First-principles data

r2SCAN+rVV10 gives a surface N atom (bonded to H and 2 Si, and to Al of the adsorbate; 0.8 Å below the adsorbate-free surface's top heavy atom) beside intact adsorbed AlMe3 on a-Si3N4 carrying 4.3 F and 4.3 NH per square nanometre (surface concentration Γ = 0.86 nm⁻²) (remark: one small patch, and a learned potential made the glass; the surface is metastable, as it has a lower form) a bond length N-H of 1.02 Å, a shortest bond length N-Si of 1.78 Å, a longest bond length N-Si of 1.80 Å and a bond length N-Al (to the adsorbate) of 2.09 Å.
r2SCAN+rVV10 predicts that an N atom (in C11H24N3Zr; bonded to H, 2 C and Zr; donating an H bond to O) of reacted ZrCp(NMe2)3 (turned into C11H24N3Zr (with H from the slab, on O)) on amorphous Al2O3 with a surface OH density of 7.2 nm⁻² (surface concentration Γ = 0.45 nm⁻²) (remark: one small patch, and a learned potential made the glass; the surface is metastable, as it has a lower form; other products may be lower) has a bond length N-H of 1.03 Å, a bond length N-C of 1.47 Å, a bond length N-Zr of 2.46 Å, a hydrogen-bond length from H to its acceptor (donated to O) of 1.86 Å and a height above the adsorbate-free surface's top heavy atom of 0.3 Å.